Calculated properties

ZnSnO2 in Pca21, carriers: electrons
functional: HSE06 with spin-orbit coupling where it matters, at 300 K
n-type DOS effective mass m_d* at the HSE06 level: 1.49 m_e